[DFT-PBEsol] V4Cr [R-3m], -3% axial strain along [0001] at fixed cross-section: mean density of states in a window of roughly ±0.2 eV centred on EF = 1.402 states/eV per atom, total energy per atom referenced to zero strain = 10.62 meV/atom, uniaxial stress (tension positive) = -8.545 GPa
[DFT-PBEsol] TiAl2 [Cmcm]: mean density of states in a window of roughly ±0.2 eV centred on EF = 0.723 states/eV per atom
[HISS] RuCu2Al3 [P-3m1]: mean density of states in a window of roughly ±0.2 eV centred on EF = 0.238 states/eV per atom
[mBEEF] CuPtNiGa [P4/nmm]: mean density of states in a window of roughly ±0.2 eV centred on EF = 0.397 states/eV per atom
[DFT-PBEsol] CeLaCd3Pb3 [P-4m2], -1.2% isotropic strain within the (100) plane: mean density of states in a window of roughly ±0.2 eV centred on EF = 1.236 states/eV per atom, total energy per atom referenced to zero strain = 2.363 meV/atom, mean in-plane stress (negative in compression) = -1.183 GPa
[r2SCAN+rVV10] Ru3Ge [P63/mmc]: mean density of states in a window of roughly ±0.2 eV centred on EF = 1.425 states/eV per atom
[SG4] In5Sn2 [C2/m], +1.5% uniaxial strain along [100] (remark: doubtful): mean density of states in a window of roughly ±0.2 eV centred on EF = 0.465 states/eV per atom
[optB88-vdW] PdAgZnAl [F-43m], in the unit cell of PdAgZnIn: mean density of states in a window of roughly ±0.2 eV centred on EF = 0.313 states/eV per atom, avg. Fermi velocity vF = 11.53 10⁵ m/s
[DFT-HSE06] NbMoCr3C2 [Cm], uniaxially strained by +1% along [001] (remark: doubtful: the average over energy may be far from the value at the Fermi level itself, and can even change the other way): mean density of states in a window of roughly ±0.2 eV centred on EF = 0.400 states/eV per atom
[r2SCAN+SOC] V5Te2 [I4/mmm]: mean density of states in a window of roughly ±0.2 eV centred on EF = 0.899 states/eV per atom
[DFT-r2SCAN] V2CSb [P63/mmc]: mean density of states in a window of roughly ±0.2 eV centred on EF = 0.934 states/eV per atom, Hill shear modulus = 48.14 GPa, E_VRH = 130.7 GPa, C11 = 243.2 GPa, C12 = 145.2 GPa, C13 = 91.38 GPa
[DFT-PBEsol] FePt2Ni [P4/mmm], +0.75% isotropic strain within the (001) plane: mean density of states in a window of roughly ±0.2 eV centred on EF = 0.881 states/eV per atom, avg. Fermi velocity vF = 3.251 10⁵ m/s, spin polarization P close to the Fermi level = -55.35 %, largest single-site spin moment (m_max) = 3.178 Bohr magnetons, total energy per atom referenced to zero strain = 1.504 meV/atom, mean in-plane stress (negative in compression) = 2.354 GPa
[WC] TaCoIr [Cmcm], on the lattice of TaCoNi: mean density of states in a window of roughly ±0.2 eV centred on EF = 0.779 states/eV per atom
[DFT-PBEsol] V4CrMn [P4/mmm], +2.4% biaxial (100) strain at constant perpendicular cell length: mean density of states in a window of roughly ±0.2 eV centred on EF = 0.885 states/eV per atom, total energy per atom referenced to zero strain = 21.77 meV/atom, mean in-plane stress (negative in compression) = 11.64 GPa
[HSE12s+SOC] Sr2ZrPt3Sb4 [P-4m2], -1.2% isotropic strain within the (001) plane: mean density of states in a window of roughly ±0.2 eV centred on EF = 0.371 states/eV per atom
[DFT-r2SCAN] Ta2GaC MAX phase, pressurized to 4 GPa: mean density of states in a window of roughly ±0.2 eV centred on EF = 0.344 states/eV per atom